Computed values

We ran r²SCAN on MgCdSTe (space group R3m) (-1% biaxial strain in the (0001) plane) and found that its calculated smallest direct gap is 1.221 eV.
We ran HISS on Mg2ZrO4 (space group Imma) and found that its calculated smallest direct gap is 6.382 eV.
When Ca2ZnO3 (space group Cmc21) is calculated with HSE06, the calculated smallest direct gap is 4.256 eV.
When CuCdGaS3 (space group Cm) is calculated with PBEsol, the calculated smallest direct gap is 0.234 eV.
When PbO2 (space group P42/mnm) (on the lattice of SnO2) is calculated with B3PW91, the calculated smallest direct gap is 1.897 eV.
When Ca4ZnO5 (space group I4) is calculated with HSE06, the calculated smallest direct gap is 4.910 eV.
When Au2CaSnSe2Te2 (space group C2) is calculated with rev-vdW-DF2 (remark: doubtful: it relaxed to a cell whose proportions differ from the given one's by over 8%), the calculated smallest direct gap is 1.102 eV.
We ran HSEsol on Sr2AsI (space group R-3m) and found that its calculated smallest direct gap is 2.279 eV.